r2SCAN run on amorphous Ga-Zn oxide (Ga:Zn = 1:5), Zn atom (bonded to 5 O; to 4 O without the defect; 2.31 Å from the defect) at interstitial H (charge -1; as a hydroxyl; nearest metals Zn at 2.3 Å, Zn at 2.3 Å, Ga at 2.4 Å, Zn at 2.4 Å and Zn at 2.6 Å) (remark: such values missed their lab check; a learned potential made the glass; it may ionize in a larger cell; metals trap two of the electrons, and in HSE06 such forms are almost never as stable as charge +1) finished: quadrupole coupling C_Q of ⁶⁷Zn = -20.2 MHz, field-gradient asymmetry η = 0.75
r2SCAN run on amorphous Ga-Zn oxide (Ga:Zn = 1:2), Zn atom (bonded to 4 O at 1.90 to 2.07 Å), defect-free, quenched sample 4 (remark: such values missed their lab check; a learned potential made the glass) finished: quadrupole coupling C_Q of ⁶⁷Zn = 31.8 MHz, field-gradient asymmetry η = 0.23